Compound, Space group, Functional, Atomic volume [Å3/atom]
Sn5Si9 (tin silicide), "R3m, rhombohedral", GFN1-xTB (tight binding), 25.5